{"compound": "PtCuNi", "space_group": "F-43m", "method": "GGA-PBEsol", "remark": "doubtful", "mean density of states in a window of roughly ±0.4 eV centred on EF [states/eV per atom]": 1.301, "spin polarization near EF [%]": -51.45}
{"compound": "ordered Ga0.5Al0.5", "space_group": "R-3m", "system": "tin on the gallium site, 6.25% Sn-doped", "method": "RPBE", "remark": "doubtful: the k-mesh, or the interpolation on it, may be too coarse", "mean density of states in a window of roughly ±0.4 eV centred on EF [states/eV per atom]": 0.405}
{"compound": "ZrRuP", "space_group": "Pnma", "method": "r2SCAN meta-GGA", "mean density of states in a window of roughly ±0.4 eV centred on EF [states/eV per atom]": 0.513}
{"compound": "HfWSn2Si4O16", "space_group": "P-4m2", "system": "neutral Hf-on-Si antisite (site 2 of 3), 24-atom cell", "method": "rev-vdW-DF2", "mean density of states in a window of roughly ±0.4 eV centred on EF [states/eV per atom]": 0.187}
{"compound": "Mg3CuO4", "space_group": "Pm-3m", "method": "SCAN", "mean density of states in a window of roughly ±0.4 eV centred on EF [states/eV per atom]": 0.166}
{"compound": "WMoC2", "space_group": "Pmm2", "system": "neutral C interstitial, 32-atom cell", "method": "DFT-LDA", "mean density of states in a window of roughly ±0.4 eV centred on EF [states/eV per atom]": 0.199}
{"compound": "Si4GeC3", "space_group": "P-43m", "method": "r²SCAN+D3(BJ)", "remark": "doubtful", "mean density of states in a window of roughly ±0.4 eV centred on EF [states/eV per atom]": 0.083}
{"compound": "Fe3CoPdNi", "space_group": "P4mm", "system": "aluminum on the iron site (site 5 of 6), 8.33% Al-doped", "method": "GGA-PBEsol", "mean density of states in a window of roughly ±0.4 eV centred on EF [states/eV per atom]": 0.906, "spin polarization near EF [%]": -54.99, "total spin moment ms of the cell [μ_B]": 39.19, "highest spin magnetic moment among all atomic sites [μ_B]": 2.876}
{"compound": "Cu2Al3", "space_group": "P-3m1", "system": "Pt substituting for Cu, 1 in 12", "method": "r2SCAN meta-GGA", "mean density of states in a window of roughly ±0.4 eV centred on EF [states/eV per atom]": 0.237}
{"compound": "AgCd2AlTe4", "space_group": "Pmm2", "system": "Br substituting for Te (next to 1 Ag, 1 Al and 2 Cd), 1 in 16", "method": "GGA-PBEsol", "mean density of states in a window of roughly ±0.4 eV centred on EF [states/eV per atom]": 0.093}
{"compound": "Cu", "space_group": "Fm-3m", "system": "neutral copper self-interstitial, supercell size: 27 atoms", "method": "GGA-PBE", "mean density of states in a window of roughly ±0.4 eV centred on EF [states/eV per atom]": 0.314}
{"compound": "NbWS3Te", "space_group": "P3m1", "system": "neutral W vacancy, under +0.8% of biaxial strain in the (0001) plane (on the ordered crystal's own axes), 24-atom cell", "method": "rev-vdW-DF2", "mean density of states in a window of roughly ±0.4 eV centred on EF [states/eV per atom]": 0.589}
{"compound": "Sr2ZrMnO6", "space_group": "P4/mmm", "method": "GGA-PBEsol", "remark": "doubtful", "mean density of states in a window of roughly ±0.4 eV centred on EF [states/eV per atom]": 0.155, "spin polarization near EF [%]": 83.14}
{"compound": "YTiCdSi2", "space_group": "P3m1", "method": "r2SCAN meta-GGA", "mean density of states in a window of roughly ±0.4 eV centred on EF [states/eV per atom]": 0.490}
{"compound": "C15 YIr2", "space_group": "Fd-3m", "system": "neutral vacancy on the yttrium sublattice, supercell size: 24 atoms", "method": "GGA-PBEsol", "mean density of states in a window of roughly ±0.4 eV centred on EF [states/eV per atom]": 0.762}
{"compound": "Ta3Ti2C5", "space_group": "C2/m", "method": "DFT-LDA", "mean density of states in a window of roughly ±0.4 eV centred on EF [states/eV per atom]": 0.301}